{"compound": "wurtzite GaN", "space_group": "P63mc", "system": "Al on Ga's site next to Mn on Ga's site, charge +1, spin 3/2, about C1 symmetry, nucleus: Ga with 4 N at 1.93 to 2.00 Å, 3.19 Å from the atom with the most spin", "method": "PBEsol on HSE06 geometries", "remark": "the isotropic part lacks core polarization", "isotropic hyperfine parameter a(⁶⁹Ga) [MHz]": 27.2, "⁶⁹Ga anisotropic hyperfine parameter b (A∥ = a + 2b) [MHz]": 2.04}
{"compound": "amorphous Ga-Zn oxide (Ga:Zn = 2:1)", "system": "O atom (bonded to 2 Ga and 1 Zn at 1.83 to 1.94 Å) (the higher in coupling of 2 such), defect-free, quenched sample 3", "method": "r2SCAN with semicore states", "remark": "such values missed their lab check; a learned potential made the glass", "¹⁷O quadrupole coupling C_Q (eQV_zz/h) [MHz]": 6.08}
{"compound": "reaction Rh(EtCp)(chd)* → Rh(chd)* + (EtCp)* on Rh(111) precovered with 10.2 H per nm²", "system": "1.57 nm² cell, chd: 1,3-cyclohexadiene", "method": "optB88-vdW//rev-vdW-DF2", "remark": "the same calculation in rev-vdW-DF2 missed its lab check on clean surfaces' barriers; the clean surface's value is doubtful; DFT didn't follow the whole path; the saddle is mainly another motion than the bond's breaking", "difference in gas-referenced transition-state energy between the covered and clean surfaces (covered − clean) [eV]": 0.36}
{"compound": "Pt(CO) adsorbed on Si-terminated PtSi(011) (b < a < c) precovered with 12.7 Pt nm⁻²", "system": "simulation cell of 1.58 nm² in the surface plane", "method": "RPBE//rev-vdW-DF2", "remark": "the same calculation in rev-vdW-DF2 missed its lab check on clean surfaces; the surface itself rearranges; the layer rearranges into a lower form than its reference; the layer is metastable", "formation energy w.r.t. Pt(s) + CH4(g) + H2O(g) + H2(g) [eV]": 1.21, "adsorption energy relative to that on the clean surface (positive = destabilized) [eV]": 0.14}
{"compound": "a-In-Zn-O (cation ratio In:Zn = 2:1)", "system": "In atom (bonded to 6 O; 3.61 Å from the defect) at two interstitial H from a split H2 (charge 0; as one H on metal and a hydroxyl; the metals nearest to either H are Zn at 1.6 Å, Zn at 2.4 Å, In at 2.5 Å, Zn at 2.6 Å and In at 2.7 Å)", "method": "LAK on r2SCAN geometries", "remark": "such values missed their lab check, which had only other elements; a learned potential made the glass", "¹¹⁵In quadrupole coupling C_Q (eQV_zz/h) [MHz]": -190}
{"compound": "amorphous Ga-Zn oxide (Ga:Zn = 5:1)", "system": "Ga atom (bonded to 4 O; 2.48 Å from the defect) at interstitial H (charge -1; as a hydroxyl; nearest metals Ga at 2.4 Å, Ga at 2.5 Å, Ga at 2.5 Å, Ga at 2.6 Å and Zn at 2.6 Å)", "method": "LAK on r2SCAN geometries", "remark": "such values missed their lab check; a learned potential made the glass; metals trap two of the electrons; includes a lasting rearrangement of the glass; the sign means little, as η is near 1", "NQCC C_Q for Ga-71 [MHz]": 13.0}
{"compound": "AlOs", "space_group": "Pm-3m", "system": "ruthenium-for-osmium substitution (RuOs)", "method": "PBEsol on r2SCAN geometries", "remark": "not checked against measurements", "heat of solution of ruthenium (references: bulk Ru and bulk Os) [eV]": -0.54}
{"compound": "C on O's site with added H near the interface of amorphous SiO2 on amorphous InGaZnO4 (model 2)", "system": "3.4 Å into the amorphous InGaZnO4 from interface 2", "method": "HSE", "remark": "one site in one model; includes a wider rearrangement of the stack; an unsure charge correction; its depth differs with its charge; the passivant doesn't stay bonded at the defect; not checked against measurements", "E_bind of H (isolated-atom reference, positive = stable against loss of the atom), EF at the amorphous InGaZnO4 VBM [eV]": 5.30, "energy released on binding a free H atom, with the Fermi level at mid-gap of amorphous InGaZnO4 [eV]": 3.99}
{"compound": "interstitial H near the interface of amorphous La2O3 on amorphous SiO2", "system": "2.8 Å into the amorphous La2O3 from interface 1, bonded to 1 La + 1 O at charge +1, bonded to 4 La at charge -1", "method": "TASK", "remark": "one site in one model; not converged with the cell's size; its depth differs with its charge; the same calculation in HSE06 missed its lab check", "thermodynamic charge-state transition energy (+1/-1) measured from the valence band top of amorphous La2O3 [eV]": 2.51}
{"compound": "rutile stannic oxide", "system": "sodium-for-tin substitution (NaSn)", "method": "DD-RSH-CAM", "remark": "this charge state isn't settled", "d_min(Na–O), q = 0 [Å]": 2.10, "sodium displacement from the lattice site in the 0 charge state [Å]": 0.12}
{"compound": "amorphous 5:1:3 indium-gallium-zinc oxide", "system": "O atom (neighbours Zn at 1.98 Å (which has 5 O), In at 2.13 Å (6 O), In at 2.20 Å (4 O), In at 2.23 Å (6 O); 3.9 Å from the defect) at an O vacancy holding one H (charge -1; as H on metal; the missing O was bonded to 4 In; nearest metals In at 1.8 Å, In at 1.9 Å, In at 2.1 Å, In at 2.8 Å and Ga at 3.7 Å)", "method": "r²SCAN", "remark": "not checked against measurements; a learned potential made the glass; it may ionize in a larger cell; metals trap two of the electrons, and in HSE06 such forms are almost never as stable as charge +1; without the cell's charged background, about 0.2 eV higher per unit of positive charge; with the core hole its sign may differ", "initial-state chemical shift of the O 1s binding energy from its mean in the defect-free film [eV]": -0.30, "initial-state O 1s core-level binding energy shift relative to the same atom in the defect-free structure [eV]": 0.76}
{"compound": "(Mg, Nb):HfO2, antipolar orthorhombic Pbca, Mg/(all cations) = 3.12%, Nb/(all cations) = 6.25%", "system": "zero external stress, random alloy modelled by one Hf29Nb2MgO64 SQS", "method": "r2SCAN+rVV10", "cell volume per cation [Å^3]": 32.67}